| crystal | case | functional | remark | core-level O 1s binding energy (from the vacuum level of the adsorbate-free surface, calibrated to one measured line) [eV] | core-level O 1s binding-energy shift (relative to the substrate's own line) [eV] |
|---|---|---|---|---|---|
| hydroxylated α-cristobalite SiO2(101) (single silanols, 4.9 OH/nm²) | surface O atom (bonded to Si, and to Hf of the adsorbate; 0.2 Å above the adsorbate-free surface's top heavy atom) beside reacted Hf(NEt2)4 (turned into C16H41HfN4 (with H from the slab, on O)), adsorbate coverage of 0.61 per nm² | HSE06 ΔSCF on r2SCAN+rVV10 geometries | its lab check passed, but had no case like this; other products may be lower | 535.43 | -2.52 |
| amorphous HfO2 with 6.7 OH per nm² | O atom (bonded to C and Si, and to Hf of the surface; one of 2 alike) of intact adsorbed Si(OEt)4, coverage 0.84 per nm² | PBEsol ΔSCF on r2SCAN+rVV10 geometries | its lab check passed, but had no case like this; one small patch, and a learned potential made the glass; a bond of the surface opens | 537.29 | 2.78 |
| hydroxylated α-Al2O3(0001), with 15.3 bridging OH per nm² | surface O atom (bonded to H and 2 Al, and to Al of the adsorbate; donating 2 H bonds to O; level with the adsorbate-free surface's top heavy atom) beside intact adsorbed AlCl, coverage 0.73 per nm² | PBEsol ΔSCF on r2SCAN+rVV10 geometries | its lab check passed, but had no case like this; partly dissociated, with a bond stretched by over 18% | 535.96 | 1.62 |